First-principles data

Within DFT (PBEsol), MnGe3Se3Te in P4/mmm (remark: not the ground state) is found to have a volume per atom of 21.9 Å^3/atom.